Relaxed structures from a DFT study of Mg on Ga's site next to S on O's site in Ga2O3 (C2/m)

They can include metastable forms and reference structures, such as a clean host or a free molecule. Learned potentials proposed many of the starting structures, and made any amorphous part.

A periodic cell (Ga67MgO101S, charge -1), relaxed in DD-r2SCAN (26.5% exact exchange):
170
Lattice="-3.3153 -4.5262 -11.2031 -1.3831 -12.0698 5.6015 -10.7797 6.0349 -5.6015" pbc="T T T"
Ga -13.407 1.512 -15.154
O -12.924 -4.521 -13.448
O -12.98 -1.492 -13.421
O -12.968 1.505 -13.39
Ga -10.078 -2.987 -12.877
Ga -10.079 0.01 -12.85
O -9.118 -4.512 -12.565
O -9.077 -1.489 -12.58
Ga -13.279 -6.025 -12.276
Ga -13.294 -3.013 -12.277
Ga -13.3 -0.005 -12.248
O -11.427 -6.109 -11.636
O -11.421 -2.89 -11.645
O -11.413 0.034 -11.572
O -5.349 -4.53 -11.541
O -13.524 -4.476 -10.983
O -13.504 -7.627 -10.935
O -13.472 -1.463 -10.87
O -7.38 -6.043 -10.843
O -7.36 -2.999 -10.844
Ga -11.547 -7.626 -10.278
Mg -11.532 -4.393 -10.325
Ga -11.583 -10.602 -10.166
Ga -5.515 -6.031 -10.165
Ga -5.49 -3.01 -10.158
Ga -11.584 -1.486 -10.178
Ga -11.571 1.522 -10.184
O -3.622 -6.027 -9.851
O -9.675 -7.555 -9.831
O -9.637 -4.517 -9.812
O -9.67 -1.497 -9.848
O -9.674 1.519 -9.848
Ga -8.689 0.008 -9.563
Ga -8.693 -9.065 -9.547
Ga -8.707 -6.028 -9.54
Ga -8.689 -3.012 -9.548
O -11.926 -12.094 -9.008
O -11.909 -9.115 -9.034
O -5.859 -7.541 -9.025
O -5.861 -4.522 -9.013
O -11.973 -2.91 -9.016
O -5.829 -1.5 -9.013
O -11.919 0.034 -9.027
O -11.928 3.01 -9.009
S -12.393 -6.075 -8.891
O -8.229 -12.067 -7.788
O -8.228 -9.061 -7.788
O -8.247 -6.044 -7.772
O -8.219 -3.004 -7.786
O -8.238 0.007 -7.802
Ga -5.38 -10.563 -7.262
Ga -11.479 -9.046 -7.27
Ga -5.398 -7.539 -7.265
Ga -5.416 -4.534 -7.253
Ga -11.492 -3.012 -7.293
Ga -11.468 -0.009 -7.269
Ga -5.387 -1.512 -7.25
Ga -11.474 3.002 -7.249
O -4.401 -12.075 -7.009
O -10.476 -10.551 -6.969
O -4.416 -9.04 -7.018
Ga -11.393 -6.037 -6.993
O -4.423 -6.031 -6.973
O -10.48 -1.51 -6.968
O -10.481 1.501 -6.974
O -10.495 4.512 -6.962
O -10.445 -7.581 -6.885
O -10.46 -4.487 -6.895
O -4.449 -3.038 -6.93
Ga -8.587 1.51 -6.653
Ga -8.576 -13.572 -6.631
Ga -8.579 -10.563 -6.63
Ga -8.558 -7.558 -6.624
Ga -8.574 -4.513 -6.64
Ga -2.549 -3.039 -6.61
Ga -8.591 -1.502 -6.648
O -6.704 -13.574 -5.958
O -6.698 -10.561 -5.96
O -12.804 -9.04 -5.967
O -6.706 -7.544 -5.953
O -6.728 -4.535 -5.95
O -6.721 -1.504 -5.962
O -6.72 1.517 -5.968
O -12.83 -6.038 -5.841
O -8.757 0.005 -5.264
O -8.765 3.015 -5.252
O -8.737 -12.06 -5.243
O -8.731 -9.062 -5.229
O -8.761 -6.04 -5.225
O -2.685 -4.515 -5.242
O -8.751 -3.01 -5.243
O -2.697 -1.518 -5.207
Ga -6.847 -12.066 -4.562
Ga -6.852 -9.06 -4.554
Ga -6.883 -6.036 -4.558
Ga -6.891 -3.013 -4.567
Ga -6.887 0 -4.579
Ga -6.883 3.008 -4.571
Ga -12.998 -7.541 -4.523
O -11.077 -1.511 -4.267
O -11.078 1.51 -4.268
O -4.984 -15.081 -4.238
O -4.959 -12.068 -4.246
O -4.965 -9.058 -4.239
O -11.081 -7.538 -4.215
O -4.991 -6.033 -4.233
O -11.089 -4.546 -4.228
O -5.001 -3.02 -4.22
O -5.001 0.002 -4.217
Ga -3.931 -10.567 -3.972
Ga -10.077 -9.042 -3.96
Ga -3.991 -7.544 -3.959
Ga -4.008 -4.525 -3.951
Ga -10.102 -3.026 -3.983
Ga -10.092 -0.001 -3.986
Ga -10.103 3.023 -3.974
Ga -3.96 -13.572 -3.945
Ga -10.08 -6.037 -3.928
Ga -4.024 -1.507 -3.932
O -7.207 -10.562 -3.409
O -7.22 -7.545 -3.41
O -7.231 -4.526 -3.415
O -7.219 -1.504 -3.43
O -7.221 1.509 -3.432
O -3.672 -10.535 -2.154
O -9.631 -9.046 -2.194
O -3.572 -7.529 -2.188
O -9.627 -6.046 -2.176
O -3.554 -4.518 -2.19
O -9.649 -3.034 -2.23
O -3.563 -1.501 -2.174
O -3.551 1.509 -2.177
O -3.711 -13.622 -2.135
Ga -6.762 -4.52 -1.664
Ga -6.774 -1.505 -1.67
Ga -6.761 -10.551 -1.647
Ga -6.78 -7.531 -1.647
O -5.789 -6.028 -1.364
O -11.892 -4.55 -1.386
O -5.784 -3.014 -1.368
O -5.819 -12.067 -1.319
O -5.811 -9.031 -1.333
Ga -10.002 -4.529 -1.06
Ga -3.921 -12.071 -1.022
Ga -3.908 -9.037 -1.028
Ga -9.987 -7.55 -1.026
Ga -3.892 -6.029 -1.045
Ga -3.896 -3.013 -1.032
Ga -3.91 0.007 -1.019
O -2.026 -9.061 -0.365
O -8.104 -7.548 -0.353
O -2.019 -6.035 -0.375
O -8.092 -4.562 -0.381
O -2.023 -3.022 -0.363
O -4.076 -10.559 0.384
O -4.059 -7.543 0.359
O -10.149 -6.062 0.358
O -4.06 -4.532 0.355
Ga -2.185 -7.55 1.022
Ga -2.19 -4.53 1.032
Ga -2.22 -10.569 1.079
O -6.372 -9.052 1.377
O -6.362 -6.048 1.362
Ga -5.397 -10.564 1.667
Ga -5.377 -7.551 1.657
O -2.576 -12.078 2.237
O -2.537 -9.048 2.192
O -2.529 -6.039 2.176
Ga -2.098 -12.089 3.979
Ga -2.067 -9.057 3.952

A periodic cell (Ga67MgO101S, charge +3), relaxed in r2SCAN:
170
Lattice="-3.3555 -4.5596 -11.2827 -1.3864 -12.1589 5.6413 -10.8701 6.0794 -5.6413" pbc="T T T"
Ga -13.556 1.505 -15.255
Ga -13.522 -1.521 -15.244
O -13.045 -4.559 -13.49
O -13.053 -1.526 -13.481
O -13.043 1.514 -13.504
Ga -10.162 -3.041 -12.916
Ga -10.146 0.008 -12.937
O -9.192 -4.584 -12.598
O -9.171 -1.518 -12.622
Ga -13.438 -6.061 -12.331
Ga -13.367 -3.054 -12.328
Ga -13.353 0.009 -12.342
O -5.397 -4.542 -11.702
O -11.553 -6.057 -11.641
O -11.507 -3.044 -11.622
O -11.486 -0.004 -11.643
O -7.413 -6.151 -10.974
O -13.631 -7.605 -10.931
O -13.592 -4.561 -10.927
O -7.452 -3.076 -10.914
O -13.577 -1.517 -10.94
Ga -5.515 -5.971 -10.417
Ga -11.732 -10.645 -10.224
Ga -8.918 -9.075 -10.162
Ga -11.814 -7.591 -10.232
Ga -11.73 -4.554 -10.225
Ga -5.586 -3.031 -10.225
Ga -11.674 -1.533 -10.236
Ga -11.682 1.516 -10.242
O -9.914 -7.573 -10.084
Ga -8.894 -6.077 -9.896
O -3.712 -6.11 -9.858
O -9.772 -1.552 -9.866
O -9.776 1.496 -9.905
O -9.773 -10.606 -9.839
O -9.796 -4.545 -9.836
Ga -8.752 -3.047 -9.566
Ga -8.821 -0.027 -9.549
O -12.026 -12.147 -9.054
O -12.083 -9.131 -9.092
O -12.08 -6.067 -9.081
O -5.96 -4.622 -9.117
O -12.057 -3.043 -9.068
O -12.025 -0.014 -9.093
O -11.999 3.044 -9.078
O -5.93 -1.549 -9.039
O -6.133 -7.857 -8.765
S -7.66 -8.131 -8.381
O -8.206 -6.642 -8.172
O -8.322 -12.128 -7.784
O -8.306 -3.058 -7.785
O -8.305 0.018 -7.804
Ga -5.475 -13.675 -7.303
Ga -5.471 -10.649 -7.337
Ga -11.592 -9.118 -7.327
Ga -11.577 -6.109 -7.321
Ga -5.476 -4.57 -7.341
Ga -11.565 -3.065 -7.305
Ga -5.439 -1.536 -7.269
Ga -11.525 -0.031 -7.339
Ga -11.538 3.031 -7.309
O -10.576 -7.625 -7.121
O -4.478 -12.154 -7.04
O -10.521 -10.607 -7.041
O -4.411 -9.174 -6.998
O -4.421 -6.057 -7.04
O -10.531 -4.597 -7.049
O -4.462 -3.073 -7.03
O -10.558 -1.55 -7.005
O -10.58 1.505 -6.982
O -10.59 4.564 -6.989
Ga -5.288 -7.615 -6.926
Ga -8.661 -13.716 -6.68
Ga -2.539 -3.05 -6.705
Ga -8.658 -1.476 -6.655
Ga -8.662 1.537 -6.64
Ga -8.734 -10.799 -6.433
Ga -8.738 -4.383 -6.448
Mg -8.847 -7.54 -6.258
O -6.796 -13.677 -5.977
O -6.827 -10.577 -6.046
O -12.897 -9.131 -6.003
O -12.9 -6.083 -6.015
O -6.821 -4.592 -6.045
O -6.778 -1.514 -5.97
O -6.77 1.537 -5.967
O -6.769 -7.56 -5.861
O -2.68 -4.564 -5.315
O -2.692 -1.531 -5.309
O -8.836 0.028 -5.255
O -8.838 3.048 -5.253
O -8.838 -12.229 -5.186
O -8.85 -9.226 -5.233
O -8.863 -5.912 -5.214
O -8.85 -2.946 -5.198
Ga -13.054 -7.607 -4.627
Ga -6.915 -2.979 -4.563
Ga -6.936 0.033 -4.565
Ga -6.927 3.056 -4.564
Ga -6.938 -12.194 -4.523
Ga -6.948 -9.116 -4.528
Ga -6.934 -6.059 -4.547
O -5.077 -15.224 -4.268
O -5.049 -12.163 -4.283
O -5.035 -9.109 -4.276
O -11.112 -7.591 -4.318
O -5.019 -6.087 -4.267
O -11.189 -4.514 -4.273
O -5.02 -3.027 -4.286
O -11.208 -1.481 -4.249
O -5.027 0.018 -4.248
O -11.202 1.535 -4.216
Ga -4.089 -13.699 -3.976
Ga -4.055 -10.642 -3.981
Ga -4.013 -7.608 -3.971
Ga -4.03 -4.556 -4.049
Ga -4.025 -1.501 -4.022
Ga -10.175 0.013 -3.966
Ga -10.201 -9.142 -3.922
Ga -10.222 -6.028 -3.925
Ga -10.226 -2.992 -3.923
O -7.28 -4.519 -3.462
O -7.276 -10.653 -3.418
O -7.348 -7.58 -3.39
O -7.287 -1.488 -3.419
O -7.272 1.539 -3.403
O -3.506 -4.566 -2.297
O -3.584 -13.694 -2.22
O -3.592 -10.645 -2.212
O -9.719 -9.114 -2.167
O -3.563 -7.627 -2.211
O -9.727 -6.069 -2.178
O -9.703 -3.03 -2.18
O -3.537 -1.516 -2.246
O -3.568 1.525 -2.22
Ga -6.884 -4.549 -1.696
Ga -6.861 -1.525 -1.653
Ga -6.824 -10.644 -1.633
Ga -6.838 -7.588 -1.624
O -5.838 -12.172 -1.366
O -5.845 -9.11 -1.372
O -5.848 -6.045 -1.35
O -11.982 -4.546 -1.384
O -5.832 -3.052 -1.393
Ga -3.905 -6.099 -1.152
Ga -3.891 -3.055 -1.184
Ga -3.922 -12.17 -1.065
Ga -3.928 0.008 -1.116
Ga -3.939 -9.139 -1.044
Ga -10.06 -7.592 -1.017
Ga -10.085 -4.554 -1.033
O -2.036 -9.132 -0.364
O -2.012 -6.122 -0.412
O -8.189 -4.58 -0.364
O -8.173 -7.583 -0.324
O -2.004 -3.046 -0.295
O -4.024 -4.579 0.161
O -4.096 -10.642 0.345
O -4.1 -7.584 0.349
O -10.26 -6.093 0.369
Ga -2.135 -4.686 0.885
Ga -2.222 -10.638 1.031
Ga -2.236 -7.631 1.036
O -6.401 -9.074 1.402
Ga -5.429 -10.611 1.644
Ga -5.387 -7.568 1.706
O -2.533 -12.171 2.173
O -2.601 -9.121 2.208
O -2.632 -6.052 2.17
Ga -2.065 -12.151 3.932

A periodic cell (Ga67MgO101S, charge +1), relaxed in r2SCAN:
170
Lattice="-3.3555 -4.5596 -11.2827 -1.3864 -12.1589 5.6413 -10.8701 6.0794 -5.6413" pbc="T T T"
Ga -13.545 -1.513 -15.251
Ga -13.526 1.527 -15.257
O -13.067 -4.547 -13.488
O -13.057 -1.509 -13.486
O -13.037 1.523 -13.494
Ga -10.186 -3.051 -12.942
Ga -10.193 -0.016 -12.947
O -9.185 -4.565 -12.66
O -9.199 -1.533 -12.642
Ga -13.395 -6.073 -12.342
Ga -13.385 -3.02 -12.323
Ga -13.405 0.013 -12.332
O -11.524 -6.076 -11.654
O -5.389 -4.55 -11.644
O -11.522 -3.045 -11.641
O -11.515 -0.004 -11.632
O -13.589 -7.593 -10.947
O -7.439 -6.086 -10.939
O -13.589 -4.564 -10.941
O -7.449 -3.047 -10.916
O -13.57 -1.508 -10.914
Ga -11.753 -10.666 -10.244
Ga -11.723 -7.592 -10.241
Ga -5.55 -6.013 -10.245
Ga -11.678 -4.57 -10.25
Ga -5.546 -3.018 -10.232
Ga -11.693 -1.52 -10.23
Ga -11.683 1.514 -10.24
Ga -8.939 -9.146 -10.038
O -9.805 -7.574 -9.935
O -3.64 -6.065 -9.927
O -9.776 -4.572 -9.917
O -9.794 -1.537 -9.887
O -9.775 1.513 -9.919
Ga -8.749 -6.076 -9.592
Ga -8.788 -3.054 -9.612
Ga -8.823 -0.017 -9.575
O -12.067 -12.178 -9.072
O -12.055 -9.134 -9.103
O -5.83 -7.526 -9.101
O -12.064 -6.077 -9.09
O -5.899 -4.519 -9.079
O -12.058 -3.053 -9.095
O -12.035 -0.001 -9.055
O -12.017 3.043 -9.098
O -5.903 -1.52 -9.047
O -6.35 -10.192 -8.696
S -7.729 -9.37 -8.159
O -8.251 -6.025 -7.858
O -8.333 -12.234 -7.798
O -8.336 -3.017 -7.838
O -8.347 -0.001 -7.815
Ga -11.58 -9.125 -7.328
Ga -5.455 -7.546 -7.284
Ga -11.548 -6.123 -7.323
Ga -5.445 -4.53 -7.304
Ga -11.544 -3.075 -7.347
Ga -5.434 -1.512 -7.274
Ga -11.576 -0.003 -7.283
Ga -11.541 3.051 -7.338
O -4.457 -12.146 -7.085
O -10.564 -10.649 -7.059
Ga -5.368 -10.599 -7.051
O -10.555 -7.643 -7.102
O -4.425 -9.063 -6.983
O -4.441 -6.042 -7.013
O -10.574 -4.587 -7.024
O -4.432 -3.025 -7.009
O -10.615 -1.532 -6.975
O -10.6 1.517 -6.98
O -10.576 4.575 -7.032
Ga -8.675 -13.743 -6.664
Ga -8.653 -4.558 -6.698
Ga -2.524 -3.04 -6.697
Ga -8.683 -1.521 -6.667
Ga -8.678 1.525 -6.672
Ga -8.725 -10.783 -6.525
Mg -8.675 -7.467 -6.518
O -6.778 -13.681 -5.982
O -12.895 -9.128 -6.008
O -12.89 -6.09 -6.006
O -6.765 -4.517 -5.995
O -6.782 -1.504 -5.988
O -6.792 1.52 -5.979
O -6.757 -10.688 -5.866
O -6.708 -7.581 -5.912
O -8.822 -9.19 -5.295
O -2.69 -4.557 -5.297
O -8.855 -2.997 -5.277
O -2.689 -1.518 -5.295
O -8.854 0.001 -5.266
O -8.86 3.024 -5.276
O -8.847 -12.209 -5.215
O -8.82 -5.963 -5.218
Ga -13.045 -7.607 -4.616
Ga -6.934 -6.069 -4.587
Ga -6.944 -3.025 -4.604
Ga -6.951 -0.002 -4.579
Ga -6.963 3.027 -4.585
Ga -6.934 -12.163 -4.51
Ga -6.95 -9.104 -4.543
O -5.026 -15.192 -4.27
O -5.013 -12.159 -4.268
O -11.128 -7.587 -4.297
O -11.189 -4.533 -4.264
O -5.027 -3.03 -4.262
O -5.036 0.004 -4.273
O -5.024 -9.131 -4.221
O -5.027 -6.073 -4.231
O -11.236 -1.486 -4.215
O -11.211 1.511 -4.211
Ga -4.032 -13.682 -3.977
Ga -4.016 -10.645 -3.959
Ga -10.16 -9.125 -3.992
Ga -4.041 -7.598 -3.978
Ga -10.172 -6.043 -3.969
Ga -4.032 -4.551 -4.011
Ga -10.19 -3.019 -3.984
Ga -4.033 -1.51 -4.006
Ga -10.175 0.009 -3.971
O -7.291 -4.537 -3.452
O -7.307 -10.632 -3.378
O -7.323 -7.588 -3.403
O -7.295 -1.519 -3.427
O -7.309 1.513 -3.426
O -3.51 -4.565 -2.254
O -3.551 -13.682 -2.212
O -3.566 -10.651 -2.193
O -9.736 -9.127 -2.207
O -3.565 -7.601 -2.187
O -9.713 -6.062 -2.198
O -9.712 -3.026 -2.217
O -3.557 -1.506 -2.233
O -3.558 1.493 -2.204
Ga -6.858 -4.547 -1.7
Ga -6.818 -1.526 -1.659
Ga -6.827 -10.632 -1.618
Ga -6.843 -7.582 -1.637
O -5.823 -12.151 -1.365
O -5.839 -6.055 -1.367
O -11.984 -4.534 -1.397
O -5.825 -3.053 -1.373
O -5.84 -9.099 -1.342
Ga -3.949 -9.145 -1.067
Ga -10.065 -7.599 -1.063
Ga -3.92 -6.067 -1.098
Ga -10.072 -4.546 -1.056
Ga -3.9 -3.021 -1.131
Ga -3.912 -12.176 -1.048
Ga -3.927 -0.015 -1.043
O -2.04 -9.156 -0.414
O -8.201 -7.619 -0.362
O -8.165 -4.549 -0.369
O -2.019 -3.013 -0.403
O -2.026 -6.079 -0.248
O -4.058 -4.541 0.217
O -10.24 -6.072 0.344
O -4.088 -10.633 0.361
O -4.071 -7.552 0.411
Ga -2.177 -7.742 0.872
Ga -2.212 -10.681 1.046
Ga -2.179 -4.423 0.958
O -6.49 -6.152 1.295
O -6.428 -9.127 1.386
Ga -5.428 -10.643 1.669
Ga -5.436 -7.618 1.709
O -2.551 -12.176 2.2
O -2.573 -9.101 2.174
Ga -2.089 -12.147 3.974
Ga -2.127 -9.106 3.96

A periodic cell (Ga67MgO101S, charge -1), relaxed in r2SCAN:
170
Lattice="-3.3555 -4.5596 -11.2827 -1.3864 -12.1589 5.6413 -10.8701 6.0794 -5.6413" pbc="T T T"
Ga -13.53 1.523 -15.26
O -13.033 -4.555 -13.543
O -13.089 -1.503 -13.516
O -13.077 1.515 -13.484
Ga -10.174 -3.009 -12.97
Ga -10.173 0.009 -12.943
O -9.205 -4.546 -12.656
O -9.164 -1.501 -12.671
Ga -13.398 -6.07 -12.365
Ga -13.413 -3.036 -12.365
Ga -13.419 -0.005 -12.336
O -11.528 -6.147 -11.714
O -11.524 -2.915 -11.725
O -11.516 0.032 -11.651
O -5.404 -4.563 -11.621
O -13.64 -4.509 -11.061
O -13.623 -7.68 -11.015
O -7.451 -6.088 -10.922
O -7.432 -3.022 -10.923
O -13.59 -1.476 -10.949
Mg -11.633 -4.43 -10.399
Ga -11.649 -7.679 -10.347
Ga -11.673 1.532 -10.255
Ga -11.686 -10.679 -10.236
Ga -5.571 -6.076 -10.236
Ga -5.546 -3.033 -10.229
Ga -11.686 -1.498 -10.248
O -9.762 -7.61 -9.897
O -3.662 -6.072 -9.919
O -9.727 -4.552 -9.878
O -9.757 -1.51 -9.916
O -9.761 1.529 -9.915
Ga -8.773 -9.131 -9.612
Ga -8.784 -6.071 -9.605
Ga -8.769 -3.037 -9.613
Ga -8.769 0.006 -9.629
O -12.039 -12.183 -9.072
O -12.022 -9.181 -9.097
O -5.925 -7.597 -9.09
O -5.928 -4.556 -9.078
O -12.082 -2.938 -9.083
O -5.895 -1.511 -9.078
O -12.032 0.034 -9.091
O -12.042 3.032 -9.073
S -12.502 -6.121 -8.956
O -8.302 0.007 -7.857
O -8.293 -12.156 -7.843
O -8.292 -9.128 -7.843
O -8.31 -6.089 -7.826
O -8.284 -3.027 -7.84
Ga -5.431 -10.641 -7.316
Ga -11.577 -9.114 -7.322
Ga -5.449 -7.595 -7.319
Ga -5.468 -4.568 -7.307
Ga -11.59 -3.033 -7.349
Ga -5.438 -1.523 -7.304
Ga -11.565 -0.008 -7.322
Ga -11.572 3.025 -7.303
O -4.444 -12.164 -7.061
O -4.46 -9.107 -7.07
Ga -11.491 -6.082 -7.051
O -10.566 -10.629 -7.02
O -4.466 -6.076 -7.024
O -4.494 -3.061 -6.981
O -10.57 -1.521 -7.019
O -10.571 1.513 -7.027
O -10.585 4.547 -7.013
O -10.535 -7.637 -6.938
O -10.551 -4.52 -6.948
Ga -8.651 -13.673 -6.679
Ga -8.654 -10.641 -6.679
Ga -8.633 -7.614 -6.672
Ga -8.65 -4.546 -6.688
Ga -2.578 -3.063 -6.658
Ga -8.666 -1.514 -6.697
Ga -8.662 1.521 -6.701
O -6.763 -13.675 -5.998
O -6.757 -10.639 -6
O -12.91 -9.106 -6.007
O -6.765 -7.599 -5.992
O -6.787 -4.569 -5.99
O -6.78 -1.515 -6.003
O -6.779 1.528 -6.008
O -12.935 -6.083 -5.882
O -8.811 -12.149 -5.283
O -8.806 -9.128 -5.268
O -8.835 -6.085 -5.264
O -2.713 -4.55 -5.282
O -8.826 -3.032 -5.283
O -8.832 0.005 -5.304
O -8.839 3.037 -5.291
O -2.725 -1.529 -5.247
Ga -6.905 -12.155 -4.594
Ga -6.911 -9.127 -4.586
Ga -13.103 -7.596 -4.554
Ga -6.943 -6.08 -4.588
Ga -6.949 -3.035 -4.598
Ga -6.945 0.001 -4.61
Ga -6.941 3.031 -4.602
O -5.027 -15.192 -4.265
O -5.003 -12.157 -4.274
O -5.009 -9.124 -4.267
O -5.036 -6.077 -4.261
O -11.18 -4.578 -4.255
O -11.167 -1.523 -4.295
O -11.169 1.521 -4.296
O -11.172 -7.595 -4.242
O -5.045 -3.041 -4.248
O -5.045 0.003 -4.245
Ga -3.996 -13.672 -3.972
Ga -3.969 -10.645 -4.001
Ga -10.16 -9.109 -3.985
Ga -4.027 -7.599 -3.985
Ga -10.164 -6.082 -3.955
Ga -4.044 -4.558 -3.977
Ga -10.185 -3.049 -4.008
Ga -4.059 -1.518 -3.958
Ga -10.175 -0.001 -4.011
Ga -10.186 3.045 -4
O -7.288 -1.515 -3.455
O -7.291 1.52 -3.456
O -7.276 -10.64 -3.434
O -7.29 -7.6 -3.434
O -7.3 -4.558 -3.439
O -3.695 -10.613 -2.17
O -9.698 -9.112 -2.208
O -3.593 -7.585 -2.204
O -9.695 -6.09 -2.192
O -3.575 -4.551 -2.206
O -9.716 -3.056 -2.245
O -3.584 -1.512 -2.19
O -3.571 1.52 -2.192
O -3.737 -13.722 -2.149
Ga -6.816 -10.628 -1.662
Ga -6.835 -7.586 -1.66
Ga -6.816 -4.553 -1.677
Ga -6.83 -1.516 -1.685
O -5.835 -6.072 -1.375
O -11.985 -4.582 -1.398
O -5.83 -3.036 -1.379
O -5.867 -12.156 -1.331
O -5.857 -9.098 -1.346
Ga -3.923 -6.073 -1.054
Ga -10.081 -4.563 -1.069
Ga -3.955 -12.161 -1.029
Ga -3.94 -9.103 -1.037
Ga -10.065 -7.605 -1.035
Ga -3.928 -3.035 -1.041
Ga -3.942 0.007 -1.028
O -2.041 -9.128 -0.366
O -8.167 -7.603 -0.352
O -2.034 -6.08 -0.375
O -8.154 -4.594 -0.381
O -2.039 -3.044 -0.363
O -4.108 -10.637 0.383
O -4.09 -7.598 0.358
O -10.227 -6.105 0.358
O -4.091 -4.566 0.355
Ga -2.2 -7.606 1.029
Ga -2.206 -4.564 1.04
Ga -2.234 -10.647 1.086
O -6.419 -9.118 1.388
O -6.409 -6.091 1.374
Ga -5.436 -10.641 1.682
Ga -5.416 -7.606 1.671
O -2.564 -9.115 2.206
O -2.554 -6.084 2.19
O -2.602 -12.167 2.252
Ga -2.108 -12.177 4.004
Ga -2.078 -9.124 3.977
